Calculated properties

Q: What does r2SCAN give for Mg8Ni12Ge4C in R3m (no spin)?
A: The density is 6.00 g/cm³, the cohesive energy is 3.96 eV/atom and the states at Fermi level is 0.396 per eV per atom.

Q: What does r2SCAN give for rhombohedral Ni4Al7Se2 in R-3m, rhombohedral?
A: The net magnetic moment is 0.00 μB/atom.

Q: What does HSE06 give for PuV2O7 in Pa-3?
A: The calculated band gap is 3.01 eV.

Q: What does RPBE against the same mixture give for monoclinic BeAl4B2O10 in P2_1/c, monoclinic (compare: mixture)?
A: The energy in RPBE above the mixture of its competing phases is 89 meV per atom.